DFT results

Compound & Symmetry & Functional & Remark & E$_{f}$ [eV atom⁻¹] \\
\hline
ordered MgS$_{0.2}$Te$_{0.8}$ & R3m, No. 160 & HSE06 & - & -1.11 \\
Ca$_{2}$MgN$_{6}$C$_{6}$O$_{6}$ & R$\bar{3}$, No. 148 & r2SCAN & - & -1.30 \\
Ag2CdGeS2Se2 & C2 & PBEsol & - & -0.30 \\
V4CN & P-3m1 & r²SCAN+SOC & - & -0.82 \\
NiPtBr6 & R-3 & r2SCAN & not the ground state & -0.51 \\
Bi$_{3}$InSe$_{6}$ & R3m, No. 160 & r²SCAN+D3(BJ) & - & -0.49 \\
Bi$_{2}$InTe$_{3}$SeCl & Cm, No. 8 & PBEsol+D3 & - & -0.44 \\
Zr$_{5}$RuAl$_{4}$ & P4/mmm, No. 123 & r2SCAN & - & -0.48 \\
Zr$_{2}$Mo$_{2}$C$_{3}$ & R$\bar{3}$m, No. 166 & PET-OMat-S (machine-learned potential) & - & -0.55 \\
ordered WGe$_{0.5}$Si$_{1.5}$ & Amm2, No. 38 & MS-PBEl & - & -0.19 \\
HgGa2Se2 & R-3m & PBEsol & - & -0.39 \\
MgAu2O4 & I41/a & WC & doubtful: it includes the strain energy of another functional's geometry & -0.82 \\
V$_{3}$S$_{2}$ & I4/mmm, No. 139 & rVV10 & - & -0.76 \\
ordered W$_{0.5}$Mo$_{0.5}$Ge$_{2}$ & C2/m, No. 12 & PBEsol & - & -0.14 \\
ScPtNiZn & I$\bar{4}$m2, No. 119 & r2SCAN & - & -0.74 \\
Sb2Se2BrCl & Cm & LDA & - & -0.57 \\
SrIr$_{2}$B$_{2}$ & Fddd, No. 70 & HSE06 & - & -0.72 \\
HfPdIn & Cmcm, No. 63 & AM05 & doubtful: it includes the strain energy of another functional's geometry & -0.51 \\
Zn$_{4}$Pt$_{2}$InAl & P$\bar{6}$m2, No. 187 & r2SCAN & - & -0.42 \\
Zn$_{2}$HgSbI$_{3}$ & Pm, No. 6 & PBEsol & - & -0.41 \\
Co3RhSi8 & P422 & PBEsol & - & -0.47 \\
RbAlSi & P-6m2 & HSE06 & - & -0.02 \\
Cd5PbS4Se2 & P3m1 & r2SCAN & - & -0.73 \\
Ag$_{4}$SnSb & P4/mmm, No. 123 & AM05 & - & 0.03 \\